Relaxed structures from a DFT study of interstitial O near the interface of amorphous HfO2 on amorphous In2O3

They can include metastable forms and reference structures, such as a clean host or a free molecule. Learned potentials proposed many of the starting structures, and made any amorphous part.

A periodic cell (Hf40In52O159, charge -1, net moment 1 μB), relaxed in HSE06:
251
Lattice="11 0 0 0 11 0 0 0 26.2338" pbc="T T T"
O 10.909 9.521 0.065
O 5.837 9.538 0.244
Hf 5.429 5.639 0.261
O 9.52 7.209 0.314
Hf 7.727 8.189 0.256
O 10.982 4.568 0.388
In 9.843 0.261 0.608
O 1.081 0.881 0.563
O 3.762 6.609 0.578
O 7.756 0.867 0.712
In 1.712 5.755 0.792
O 2.71 3.736 0.987
O 2.802 9.748 1.132
In 5.748 0.433 1.36
In 0.767 2.927 1.4
In 4.347 8.41 1.505
O 3.798 1.355 1.579
O 6.418 7.311 1.657
O 8.679 9.375 1.71
O 9.919 1.984 1.873
In 7.976 2.925 2.003
O 5.531 4.757 2.043
In 10.71 8.429 1.997
O 1.474 7.349 2.212
In 2.148 0.214 2.462
O 6.126 2.137 2.565
In 4.195 3.204 2.637
O 0.998 4.813 2.839
O 8.285 4.806 2.924
O 0.246 10.238 3.156
O 5.678 10.267 3.152
O 1.373 2.01 3.282
In 6.571 5.989 3.396
In 7.482 9.248 3.363
O 4.233 7.694 3.477
In 10.157 5.363 3.613
O 9.989 7.445 3.745
In 10.294 1.458 3.896
In 2.4 6.588 3.886
O 8.268 2.085 4.046
O 3.462 4.666 4.139
In 6.356 1.065 4.482
O 4.32 2.203 4.541
O 7.205 7.616 4.498
O 2.737 10.619 4.462
In 1.576 3.697 4.63
O 10.439 3.464 4.691
O 7.958 10.535 4.877
In 4.307 9.174 4.979
In 0.912 9.723 5.163
O 6.44 5.097 5.353
O 2.317 8.125 5.43
In 8.347 3.594 5.536
O 1.243 5.648 5.578
In 8.993 7.517 5.649
O 10.702 0.523 5.681
O 9.262 5.487 5.725
In 4.812 3.843 5.76
In 3.232 1.029 6.008
O 5.147 10.968 5.966
O 6.684 2.491 6.144
O 1.797 2.639 6.413
O 10.406 8.897 6.441
In 9.026 10.55 6.614
O 4.838 8.153 6.727
In 2.6 6.699 7.032
In 10.771 4.94 7.1
O 4.213 5.341 7.133
In 6.055 6.419 7.071
O 7.695 7.844 7.258
O 4.237 2.449 7.371
O 9.664 3.067 7.387
O 1.944 10.963 7.372
In 0.349 1.537 7.512
In 5.97 1.308 7.679
O 7.467 10.81 7.964
O 1.585 4.994 8.171
In 5.957 9.266 8.184
O 10.199 6.549 8.335
O 10.181 10.984 8.371
In 2.897 3.5 8.513
O 7.347 5.033 8.551
O 1.751 7.626 8.622
In 0.249 9.035 8.582
O 4.708 10.9 8.793
In 8.315 6.988 9.125
O 5.981 7.369 9.115
O 1.478 2.083 9.337
In 8.662 3.363 9.291
In 2.655 0.196 9.405
O 6.609 2.283 9.457
In 0.764 6.052 9.806
O 9.514 8.758 9.766
O 10.398 4.353 9.852
In 8.695 10.722 9.974
O 4.015 4.168 10.078
In 6.014 4.388 10.068
O 1.4 9.811 10.204
O 6.688 9.817 10.352
O 9.346 1.726 10.58
In 5.69 0.658 10.658
O 3.728 1.032 11.015
In 0.307 2.971 11.056
In 5.737 7.779 11.131
O 7.755 4.063 11.241
O 7.913 7.109 11.208
O 3.631 7.345 11.425
O 1.573 4.783 11.482
O 0.478 7.217 11.537
O 5.691 5.677 11.737
In 3.603 5.189 11.926
In 9.61 8.18 11.895
In 2.087 8.668 11.895
O 9.042 10.254 12.098
O 6.771 0.971 12.361
In 8.288 2.431 12.395
O 0.957 1.931 12.747
In 3.077 1.64 12.839
O 10.09 3.723 12.832
In 7.652 5.589 12.758
O 1.858 10.605 12.756
In 0.188 5.524 13.035
O 5.851 8.722 13.009
O 4.232 3.38 13.097
In 10.788 10.984 13.175
O 9.387 6.621 13.432
In 7.272 10.205 13.379
O 10.801 8.93 13.534
O 3.029 8.527 13.844
O 9.306 1.479 13.987
O 7.139 3.464 14.117
O 3.848 5.731 14.117
O 1.316 4.17 14.339
Hf 4.699 7.625 14.349
O 6.439 6.119 14.409
O 3.869 0.788 14.557
Hf 0.084 2.661 14.59
Hf 5.196 4.125 14.733
In 2.349 10.266 14.768
O 0.699 6.551 14.866
O 8.358 8.979 14.893
O 6.933 0.334 15.192
O 0.601 0.55 15.16
Hf 10.231 7.931 15.183
Hf 7.926 2.196 15.59
Hf 2.32 5.517 15.58
O 9.585 3.598 15.65
O 5.755 8.287 15.828
O 3.482 3.783 15.934
O 1.073 8.818 15.853
O 5.854 2.566 16.236
O 9.068 6.421 16.236
Hf 4.886 0.58 16.29
O 3.274 7.177 16.274
Hf 7.019 6.879 16.369
O 3.592 9.945 16.499
O 9.181 0.825 16.598
O 0.848 2.506 16.62
O 5.692 5.287 16.584
Hf 8.093 10.088 16.586
O 10.005 9.203 16.937
Hf 9.309 4.704 17.298
Hf 0.121 0.784 17.366
O 1.742 5.056 17.447
O 7.974 3.193 17.48
Hf 2.457 8.537 17.463
O 6.294 10.767 17.531
O 3.64 1.252 17.707
Hf 2.542 3.11 17.673
O 7.533 8.387 17.669
Hf 6.195 4.002 17.963
O 1.326 10.288 18.078
O 7.561 5.627 18.232
O 0.754 7.464 18.18
O 4.364 3.539 18.559
O 10.569 4.463 18.789
O 8.546 10.262 18.852
O 10.076 1.543 19.03
O 1.48 1.656 18.953
Hf 10.191 8.639 18.965
Hf 6.58 9.641 19.145
O 3.205 9.013 19.313
Hf 2.908 0.145 19.403
Hf 1.218 5.817 19.368
O 5.807 7.847 19.518
O 3.154 6.261 19.639
O 2.109 3.873 19.67
O 9.055 7.264 19.854
O 4.974 10.746 19.897
Hf 0.22 2.932 20.113
O 6.144 4.463 20.085
Hf 7.154 6.4 20.212
Hf 8.96 0.572 20.43
O 10.534 9.97 20.411
Hf 4.095 3.675 20.529
O 7.224 1.789 20.607
Hf 4.028 7.622 20.636
O 0.463 7.523 20.651
O 3.663 1.703 20.793
O 7.195 10.239 21.064
O 0.286 4.962 21.176
O 9.6 2.478 21.327
O 8.437 5.159 21.296
O 1.982 10.73 21.256
Hf 5.637 0.773 21.518
O 5.505 6.596 21.604
Hf 7.452 3.492 21.819
Hf 9.892 6.579 21.861
Hf 0.881 9.122 21.854
O 1.097 2.485 21.99
O 3.221 4.731 21.976
O 7.835 7.6 21.999
O 5.387 2.857 22.131
O 2.773 8.021 22.159
O 9.296 0.148 22.397
O 10.021 8.545 22.711
O 4.287 10.942 22.738
Hf 2.514 1.094 22.817
Hf 8.047 9.572 22.908
Hf 1.323 4.48 22.994
O 6.498 4.758 23.238
O 0.604 6.468 23.231
Hf 10.259 1.787 23.259
Hf 6.585 6.774 23.431
O 6.803 0.292 23.531
O 8.234 2.746 23.478
Hf 4.456 4.419 23.618
O 6.175 8.81 23.644
O 0.845 0.565 23.773
O 3.031 2.837 23.817
O 9.154 6.29 23.919
O 1.161 9.004 23.932
O 10.767 3.663 23.976
Hf 2.639 7.302 24.144
O 4.659 6.418 24.155
O 2.541 5.238 24.432
Hf 5.057 10.31 24.548
Hf 10.466 7.87 24.754
O 8.582 9.034 24.834
O 3.166 0.471 24.868
O 3.529 8.954 24.949
O 9.414 1.125 25.004
Hf 7.478 1.759 25.085
In 9.425 4.72 25.293
O 4.965 3.939 25.532
O 6.927 6.578 25.486
O 5.511 1.175 25.555
Hf 1.809 10.159 25.588
O 1.237 7.276 25.664
In 3.572 2.29 25.874
O 7.926 3.541 26.146

A periodic cell (Hf40In52O159, charge -2), relaxed in HSE06:
251
Lattice="11 0 0 0 11 0 0 0 26.2338" pbc="T T T"
O 10.909 9.526 0.073
Hf 7.727 8.191 0.249
Hf 5.432 5.64 0.258
O 9.516 7.212 0.314
O 5.832 9.544 0.253
O 10.979 4.571 0.39
In 9.842 0.266 0.606
O 1.08 0.885 0.57
O 3.767 6.606 0.59
O 7.754 0.872 0.717
In 1.713 5.757 0.775
O 2.707 3.738 0.991
O 2.799 9.745 1.137
In 5.744 0.438 1.365
In 0.764 2.932 1.408
In 4.35 8.412 1.504
O 3.793 1.357 1.587
O 6.425 7.314 1.661
O 8.678 9.378 1.71
O 9.918 1.985 1.875
In 7.974 2.926 2.002
O 5.534 4.757 2.043
In 10.707 8.43 1.998
O 1.466 7.341 2.209
In 2.143 0.213 2.463
O 6.122 2.141 2.57
In 4.191 3.209 2.637
O 0.996 4.807 2.841
O 8.286 4.804 2.927
O 0.246 10.235 3.166
O 5.678 10.267 3.154
O 1.37 2.008 3.288
In 6.574 5.988 3.396
In 7.481 9.242 3.36
O 4.232 7.695 3.475
In 10.158 5.359 3.618
O 9.98 7.439 3.74
In 10.29 1.45 3.896
In 2.397 6.587 3.882
O 8.265 2.082 4.045
O 3.459 4.669 4.14
In 6.357 1.063 4.482
O 4.315 2.208 4.539
O 7.203 7.614 4.501
O 2.741 10.617 4.458
In 1.571 3.697 4.636
O 10.434 3.457 4.685
O 7.96 10.531 4.872
In 4.31 9.173 4.98
In 0.921 9.729 5.181
O 6.444 5.095 5.351
O 2.32 8.121 5.428
In 8.348 3.588 5.54
O 1.232 5.646 5.578
In 8.995 7.509 5.649
O 10.693 0.519 5.682
O 9.267 5.48 5.734
In 4.815 3.843 5.76
In 3.23 1.032 6.001
O 5.145 10.972 5.958
O 6.68 2.488 6.143
O 1.789 2.635 6.414
O 10.406 8.89 6.438
In 9.021 10.539 6.615
O 4.849 8.158 6.726
In 2.595 6.689 7.028
In 10.764 4.93 7.126
O 4.215 5.343 7.125
In 6.059 6.417 7.077
O 7.703 7.839 7.26
O 1.942 10.955 7.349
O 4.234 2.448 7.366
O 9.653 3.053 7.377
In 0.343 1.525 7.513
In 5.964 1.3 7.679
O 7.461 10.806 7.955
O 1.592 4.99 8.169
In 5.958 9.259 8.199
O 10.202 6.551 8.345
O 10.176 10.971 8.37
In 2.89 3.485 8.517
O 7.344 5.021 8.541
O 1.747 7.619 8.61
In 0.233 9.012 8.589
O 4.7 10.896 8.786
In 8.313 6.982 9.133
O 5.982 7.355 9.113
O 1.477 2.067 9.327
In 8.655 3.343 9.291
In 2.654 0.186 9.397
O 6.6 2.271 9.455
O 10.412 4.326 9.806
In 0.778 6.045 9.816
O 9.509 8.748 9.778
In 8.693 10.705 9.99
O 4.014 4.15 10.075
In 6.012 4.379 10.065
O 1.402 9.801 10.183
O 6.681 9.81 10.332
O 9.337 1.71 10.573
In 5.685 0.647 10.666
O 3.723 1.022 11.013
In 0.3 2.967 11.058
In 5.724 7.756 11.139
O 7.758 4.047 11.225
O 7.9 7.1 11.197
O 3.611 7.307 11.315
O 1.564 4.772 11.478
O 0.485 7.213 11.532
O 5.689 5.654 11.738
In 3.597 5.178 11.923
In 9.606 8.151 11.928
In 2.107 8.65 11.866
O 9.049 10.231 12.107
O 6.784 0.939 12.358
In 8.283 2.419 12.396
O 0.951 1.912 12.731
O 1.851 10.584 12.738
In 3.066 1.624 12.845
O 10.092 3.702 12.811
In 7.651 5.574 12.756
O 5.9 8.679 13.014
O 4.238 3.36 13.092
In 0.176 5.511 13.059
In 10.79 10.97 13.182
O 9.38 6.582 13.398
In 7.292 10.181 13.411
O 10.831 8.911 13.536
O 3.143 8.536 13.745
O 9.293 1.473 13.989
O 7.139 3.463 14.097
O 3.854 5.719 14.093
O 1.345 4.136 14.321
O 6.444 6.113 14.414
Hf 4.728 7.604 14.403
O 3.844 0.768 14.557
Hf 0.088 2.65 14.589
Hf 5.201 4.121 14.725
In 2.348 10.201 14.74
O 0.685 6.499 14.887
O 8.448 9.019 14.922
O 0.59 0.583 15.141
O 6.918 0.337 15.197
Hf 10.393 8.033 15.279
Hf 7.927 2.199 15.589
O 9.588 3.612 15.63
Hf 2.331 5.51 15.567
O 5.854 8.331 15.813
O 1.151 8.908 15.847
O 3.493 3.777 15.93
O 5.862 2.58 16.23
O 3.34 7.157 16.232
Hf 4.88 0.569 16.282
O 9.122 6.468 16.269
Hf 7.077 6.892 16.376
O 3.643 9.935 16.497
O 9.16 0.841 16.607
O 0.833 2.504 16.631
O 5.72 5.306 16.581
Hf 8.082 10.091 16.609
O 9.979 9.292 17.03
Hf 9.333 4.72 17.279
Hf 0.112 0.749 17.351
O 1.761 5.062 17.443
Hf 2.4 8.55 17.35
O 7.984 3.215 17.468
O 6.284 10.782 17.55
O 3.629 1.249 17.698
Hf 2.538 3.099 17.666
O 7.535 8.386 17.711
Hf 6.201 4.014 17.952
O 7.581 5.634 18.234
O 0.718 7.446 18.152
O 1.318 10.303 18.152
O 4.366 3.543 18.551
O 10.576 4.463 18.784
O 8.506 10.283 18.896
O 10.075 1.529 19.034
O 1.475 1.664 18.952
Hf 10.191 8.655 18.982
Hf 6.559 9.65 19.157
O 3.169 8.989 19.287
Hf 2.879 0.124 19.383
Hf 1.216 5.823 19.353
O 5.796 7.847 19.523
O 2.099 3.871 19.666
O 3.161 6.212 19.672
O 9.06 7.265 19.878
O 4.942 10.739 19.904
Hf 0.217 2.929 20.099
O 6.142 4.479 20.079
Hf 7.149 6.411 20.203
Hf 8.947 0.585 20.438
O 10.519 9.982 20.438
Hf 4.08 3.705 20.515
O 7.209 1.803 20.615
O 0.473 7.537 20.643
Hf 4.004 7.638 20.603
O 3.663 1.723 20.792
O 7.154 10.256 21.092
O 0.278 4.976 21.174
O 9.594 2.491 21.326
O 8.423 5.174 21.311
O 1.984 10.738 21.265
Hf 5.603 0.796 21.494
O 5.491 6.604 21.604
Hf 7.437 3.507 21.824
Hf 9.889 6.59 21.852
Hf 0.88 9.13 21.851
O 1.089 2.495 21.992
O 3.203 4.73 21.99
O 7.823 7.618 22.006
O 5.374 2.884 22.132
O 2.777 8.034 22.157
O 9.28 0.163 22.412
O 10.018 8.552 22.713
Hf 2.506 1.105 22.814
O 4.292 10.968 22.752
Hf 8.036 9.584 22.913
Hf 1.313 4.494 22.989
O 0.615 6.487 23.223
Hf 10.255 1.8 23.256
O 6.491 4.766 23.254
Hf 6.557 6.787 23.413
O 8.224 2.755 23.48
O 6.811 0.293 23.579
Hf 4.447 4.42 23.616
O 6.168 8.819 23.664
O 0.839 0.579 23.775
O 3.03 2.837 23.828
O 9.172 6.298 23.923
O 1.157 9.016 23.931
O 10.759 3.675 23.977
Hf 2.634 7.307 24.13
O 4.641 6.423 24.154
O 2.524 5.242 24.443
Hf 5.055 10.323 24.556
Hf 10.464 7.876 24.748
O 8.588 9.047 24.84
O 3.159 0.472 24.876
O 9.417 1.148 25.013
O 3.525 8.956 24.951
Hf 7.474 1.76 25.084
In 9.419 4.727 25.294
O 4.955 3.946 25.536
O 6.918 6.59 25.478
O 5.502 1.189 25.571
Hf 1.809 10.155 25.59
O 1.236 7.29 25.663
In 3.565 2.292 25.878
O 7.918 3.555 26.152

A periodic cell (Hf40In52O158), relaxed in r2SCAN:
250
Lattice="11 0 0 0 11 0 0 0 26.2338" pbc="T T T"
Hf 7.703 8.093 0.237
Hf 5.727 5.358 0.308
O 9.525 7.126 0.255
O 5.766 9.38 0.294
O 10.946 4.534 0.409
O 3.98 6.286 0.426
In 1.836 5.585 0.486
O 0.996 0.829 0.553
In 9.773 0.201 0.676
O 7.676 0.862 0.736
O 2.675 3.61 0.976
O 2.683 9.708 1.065
In 4.051 8.184 1.208
In 5.686 0.267 1.426
In 0.696 2.864 1.417
O 6.646 6.96 1.532
O 3.751 1.237 1.601
O 8.646 9.358 1.641
In 10.821 8.282 1.829
O 1.685 7.216 1.945
O 9.844 1.95 1.953
In 7.873 2.864 2.051
O 5.617 4.527 2.105
In 2.079 0.153 2.456
O 6.079 1.956 2.641
In 4.202 3.043 2.69
O 0.996 4.729 2.864
O 0.233 10.105 3.037
O 8.193 4.7 3.142
O 4.357 7.453 3.239
O 1.286 1.923 3.307
In 6.322 6.077 3.406
In 7.582 9.347 3.398
O 5.649 10.218 3.351
In 10.141 5.327 3.552
In 2.394 6.399 3.707
O 10.144 7.43 3.657
In 10.216 1.46 4.047
O 8.207 2.061 4.105
O 3.505 4.546 4.123
O 7.225 7.65 4.433
O 2.717 10.594 4.527
In 6.339 1.035 4.64
In 1.609 3.576 4.609
O 4.32 2.083 4.662
In 4.253 9.058 4.68
O 10.432 3.464 4.867
In 0.821 9.582 5.019
O 7.964 10.554 5.023
O 2.305 8.02 5.135
In 8.12 3.815 5.288
O 6.302 5.194 5.342
O 1.324 5.577 5.522
In 9.03 7.57 5.544
O 9.25 5.554 5.646
O 10.719 0.425 5.776
In 4.759 3.821 5.839
In 3.218 0.948 6.16
O 6.659 2.612 6.207
O 5.19 10.983 6.319
O 1.815 2.595 6.44
O 4.677 8.137 6.534
O 10.48 8.828 6.487
In 10.832 4.772 6.832
In 8.985 10.395 6.816
In 2.608 6.745 6.891
In 6.017 6.575 7.001
O 7.741 8.195 7.129
O 4.187 5.341 7.269
O 4.212 2.459 7.494
In 0.351 1.571 7.592
O 9.863 3.098 7.705
O 1.978 10.966 7.711
In 6.058 1.548 7.898
In 5.66 9.595 7.861
O 1.519 5.088 8.181
O 7.443 10.915 8.274
O 7.191 5.469 8.42
O 9.812 5.892 8.392
O 1.76 7.779 8.443
O 10.14 0.059 8.547
In 2.961 3.712 8.57
In 0.578 9.449 8.583
In 8.282 7.323 8.979
O 5.949 7.929 9.02
O 4.859 0.198 9.299
O 1.577 2.205 9.394
In 9.135 4.066 9.438
In 0.546 6.406 9.529
O 6.785 2.577 9.566
O 10.085 8.306 9.597
In 2.782 0.425 9.732
In 8.57 0.483 10.025
In 6.169 4.608 9.95
O 4.259 3.849 10.234
O 1.496 9.996 10.505
O 10.772 4.727 10.617
O 9.554 2.193 10.658
In 5.31 1.773 10.966
In 5.515 7.884 11.004
In 0.555 2.85 11.143
O 7.835 7.589 11.077
O 7.957 4.506 11.247
O 3.527 7.259 11.189
O 0.688 7.087 11.514
O 3.469 1.223 11.586
O 5.753 5.849 11.585
In 9.81 8.279 11.683
O 7.09 1.103 11.822
O 9.097 10.305 11.77
In 2.096 8.577 11.891
O 1.997 4.22 12.036
In 3.77 5.277 11.981
In 8.377 2.815 12.435
O 5.817 9.428 12.532
In 7.6 6.149 12.668
O 0.881 1.54 12.823
In 0.204 5.443 12.767
O 4.651 3.539 13.096
O 10.238 3.652 13.083
In 2.889 2.43 13.238
O 5.874 8.073 13.205
In 7.46 10.55 13.235
In 10.512 10.979 13.224
O 9.508 6.861 13.285
O 0.228 9.056 13.252
O 3.195 9.015 13.592
O 9.111 1.408 13.936
O 7.157 3.307 14.151
O 3.985 5.963 14.182
O 1.573 3.738 14.505
O 6.771 5.899 14.562
O 0.766 6.351 14.637
O 8.737 9.33 14.578
O 3.563 1.015 14.671
Hf 0.04 2.55 14.685
Hf 5.419 4.258 14.821
Hf 4.445 8.011 14.844
In 2.206 10.399 14.806
Hf 10.448 7.967 15.041
O 6.803 0.333 15.094
O 0.428 0.459 15.171
Hf 2.382 5.421 15.513
Hf 7.882 2.147 15.663
O 9.574 3.513 15.702
O 1.196 8.752 15.679
O 6.186 8.379 15.8
O 3.62 3.818 15.957
O 3.816 9.7 16.114
Hf 4.86 0.587 16.204
O 9.22 6.462 16.215
O 5.875 2.555 16.293
O 3.308 7.114 16.349
Hf 7.161 6.774 16.432
Hf 8.043 9.983 16.438
O 9.076 0.746 16.578
O 0.798 2.369 16.698
O 5.699 5.338 16.709
O 9.998 9.275 16.838
Hf 9.352 4.679 17.304
Hf 0.019 0.679 17.426
O 1.692 4.995 17.354
Hf 2.219 8.477 17.393
O 6.237 10.669 17.44
O 7.988 3.173 17.538
O 3.612 1.123 17.644
Hf 2.527 3.064 17.653
O 7.813 8.315 17.732
O 1.467 10.348 17.878
Hf 6.199 3.955 18.019
O 0.621 7.426 18.106
O 7.641 5.582 18.239
O 4.364 3.385 18.562
O 10.57 4.406 18.792
Hf 9.885 8.566 18.785
O 8.467 10.318 18.806
O 10.026 1.517 19.043
O 1.461 1.599 18.999
Hf 6.546 9.64 19.106
O 3.144 9.007 19.183
O 5.813 7.807 19.341
Hf 2.887 0.104 19.386
Hf 1.173 5.771 19.357
O 3.107 6.24 19.525
O 2.097 3.84 19.622
O 9.026 7.16 19.892
O 4.946 10.685 19.897
Hf 0.202 2.87 20.135
O 6.106 4.421 20.08
Hf 7.12 6.361 20.207
O 10.487 9.847 20.216
Hf 8.908 0.542 20.434
Hf 4.068 3.604 20.529
Hf 3.995 7.626 20.48
O 7.181 1.748 20.599
O 0.48 7.357 20.618
O 3.636 1.643 20.8
O 7.167 10.193 21.047
O 0.258 4.847 21.174
O 1.899 10.696 21.216
O 8.411 5.079 21.264
O 9.55 2.429 21.357
Hf 5.605 0.72 21.542
O 5.447 6.608 21.454
Hf 0.82 9.035 21.703
Hf 7.428 3.443 21.834
Hf 9.885 6.47 21.825
O 1.059 2.407 21.987
O 3.167 4.671 21.957
O 7.769 7.534 21.988
O 2.761 8.033 22.012
O 5.351 2.797 22.147
O 9.313 0.061 22.377
O 9.99 8.464 22.608
O 4.235 10.863 22.727
Hf 2.454 1.016 22.81
Hf 8.029 9.5 22.881
Hf 1.301 4.383 23.001
O 0.674 6.415 23.15
O 6.423 4.758 23.163
Hf 10.198 1.735 23.304
Hf 6.411 6.786 23.347
O 6.764 0.292 23.52
O 8.184 2.756 23.534
Hf 4.412 4.355 23.608
O 6.117 8.814 23.601
O 0.794 0.557 23.846
O 2.964 2.779 23.79
O 1.13 8.998 23.796
O 9.259 6.214 23.875
O 4.493 6.409 23.872
O 10.742 3.602 24.002
Hf 2.579 7.266 23.973
O 2.478 5.169 24.497
Hf 4.996 10.252 24.547
Hf 10.447 7.824 24.669
O 3.125 0.402 24.838
O 8.556 8.95 24.772
O 3.478 8.856 24.949
O 9.32 1.095 25.043
Hf 7.381 1.729 25.108
In 9.379 4.7 25.315
O 6.896 6.54 25.326
O 4.996 3.788 25.463
Hf 1.701 10.123 25.504
O 5.455 1.044 25.599
O 1.237 7.281 25.575
In 3.532 2.197 25.874
O 7.746 3.641 26.201
O 10.84 9.469 26.207
